First-principles data

(101) surface of α-cristobalite SiO2 with 4.9 Q³ silanols/nm², band of the torsion of OH bonded to Si (mixed with the bend of MoH bonded to two N and O; the 2nd highest in wavenumber of 3 such; one mode per cell) at the reacting site after the step O-Mo(NMe2)3* → O-MoH(NMe2)2* + MeN=CH2 (earlier: Mo(NMe2)4 binds at O-H and loses NMe2 as HNMe2), supercell cross-section 1.6 nm² by PBEsol (remark: such values missed their lab check in r2SCAN+rVV10; the product may have lower forms) → harmonic wavenumber 552 cm-1
β-Si3N4(0001) with surface densities of 6.0 nm⁻² for NH2 and 6.0 nm⁻² for NH, band of the symmetric C-H stretch of CH2 bonded to two C (one mode per cell) at the reacting site after the step N-H* + Ru(EtCp)(dmpd) → N-Ru(EtCp)* + Hdmpd (dmpd = 2,4-dimethylpentadienyl), supercell cross-section 1.5 nm² by PBEsol (remark: such values missed their lab check in r2SCAN+rVV10; the product may have lower forms) → harmonic wavenumber 2914 cm-1
PbF2 (bulk) (space group Fm-3m), etch reaction PbF2(s) + HNMe2(g) → PbF(NMe2)(g) + HF(g) by r²SCAN+rVV10 → overall reaction energy per atom removed 3.27 eV
HfZrO4 (space group #7), F-La pair (F_{O}–La_{Zr}), polar orthorhombic phase, Hf and Zr in alternate (001) planes, charge +1, spin 1/2, on the O site with 2 Hf and 1 Zr at a mean 2.11 Å, about C1 symmetry, nucleus: O with 1 O at 2.07 Å, 1 Hf at 2.09 Å, 1 Zr at 2.12 Å and 1 La at 2.32 Å, with the most spin by r²SCAN on HSE06 geometries (remark: a lower, rearranged state exists; in a test radical the isotropic part was over 25% off the all-electron value) → isotropic ¹⁷O hyperfine coupling a -83.5 MHz, axial ¹⁷O hyperfine coupling b (A∥ = a + 2b) -80.9 MHz
non-crystalline In-Ga oxide of metal composition In:Ga = 1:5, O atom (bonded to 2 Ga; 3.01 Å from the defect) at interstitial H (charge -1; as H on metal; nearest metals Ga at 1.9 Å, In at 1.9 Å, Ga at 3.0 Å, Ga at 3.2 Å and Ga at 3.5 Å) by r²SCAN (remark: such values missed their lab check; a learned potential made the glass; usually not the lowest form at this charge) → quadrupole coupling C_Q of ¹⁷O 5.08 MHz, field-gradient asymmetry η 0.66
zircon-type HfSiO4, Ni replacing Hf, charge -1, spin 3/2, about Cs symmetry, nucleus: O with 1 Si at 1.62 Å, 1 Ni at 1.99 Å and 1 Hf at 2.20 Å, 1.99 Å from the atom with the most spin by HSE06 → net p spin on the atom (in its PAW sphere) 0.067 electrons
F-43m AlSb host with carbon incorporated at 1.56% of the antimony lattice positions (2.7×10²⁰ cm⁻³), ordered neutral dopants, r2SCAN+rVV10 lattice parameters of the pristine host, spin-orbit coupling neglected by TASK on r²SCAN geometries (remark: not checked against measurements) → Fermi level below the valence band edge (undoped host with as many holes in jellium) 0.115 eV
hydroxyl-terminated monoclinic HfO2(-111) with 2.3 terminal and 2.3 bridged OH per nm², band of the O-H stretch of OH bonded to Hf and Mo (one mode per cell) at the reacting site after the step O-MoF5* + H2O → O-MoF4(OH)* + HF (earlier: MoF6 binds at O-H and loses F as HF), supercell cross-section 1.3 nm² by r²SCAN+rVV10 (remark: other bonds also changed, which the equation doesn't show; the product may have lower forms) → mean length of the stretching bonds 0.964 Å, Cartesian force constant between the bond's two atoms (along the bond) 48.3 eV/Å²